First-principles data

formula, space group, functional, enthalpy of formation [eV atom⁻¹]
monoclinic Al₂In₄P₈SiZn, P2, r2SCAN+rVV10, -0.4
orthorhombic Ba₃Ge₄, Cmcm, r²SCAN, -0.6
Al4SiS8, F-43m, r2SCAN+rVV10, -1.0
monoclinic Li₇Nb₉O₁₈, Cm, r²SCAN, -2.5
tetragonal AsSnV₃W₁₃, I4mm, r²SCAN, -0.1
monoclinic SbTe₂₀Tm₁₂, P2/m, r2SCAN+rVV10, -1.4
rhombohedral Al₃CuLa₄O₁₂, R3̄, r²SCAN, -3.3
rhombohedral Os₃RhTe₈, R3̄, r²SCAN, -0.2
monoclinic Ca₃Cu₄O₈W, C2/m, HSE, -1.9
cubic Pd₁₂W, Im3̄, r²SCAN, 0.0
hexagonal BNi₆Si₂, P6̄2m, r²SCAN, -0.5
tetragonal Pt₁₅Sn₂Ta₂Tm, I4/mmm, r²SCAN, -0.7
cubic Pb₇SnTe₈, Fm3̄m, r2SCAN+rVV10, -0.5
cubic Mg₂O₈Sn₃, P4₃32, HSE, -2.0
orthorhombic PdSbTa₆, Cmcm, GGA-PBEsol, -0.1
Ac2TeSe, Fd-3m, r2SCAN+rVV10, -2.0
rhombohedral Cs₂O₁₂PbW₃, R32, r²SCAN, -2.2
monoclinic In₄S₆Se₂Sn, Cm, r2SCAN+rVV10, -0.7
CrTa5Te4, Cmmm, r2SCAN+rVV10, -0.2
tetragonal CrGa₂S₄, I4̄, r²SCAN, -0.8
rhombohedral C₄Hg₂Sc₂Ta₃, R3̄m, r²SCAN, -0.7
hexagonal Al₂H₉Na₃, P6₃/m, r2SCAN+rVV10, -0.2
orthorhombic BeNi, Cmcm, r²SCAN, -0.3
trigonal C₂N₂NaW₃, P3̄m1, r²SCAN, -0.2